CrNaP2S7 [C2, No. 5] by DFT-HSE06 => calculated VBM–CBM gap 3.03 eV
Ag3O8P2Rh [C2/m, No. 12] by DFT-r2SCAN => cell volume per atom 11.9 A^3/atom
Al7S10 [R32] by DFT-r2SCAN => Bader partial charge averaged over Al sites 2.30 e, Bader partial charge averaged over S sites -1.57 e
Ga2Pd6Sr3 [Im-3m, No. 229] by DFT-r2SCAN => modulus of rigidity (G) 34.6 GPa, elastic modulus (E) 90.4 GPa, Poisson's ratio σ 0.31, mass per unit volume 7.51 g/cm³, bulk modulus 78.4 GPa, universal anisotropy 0.18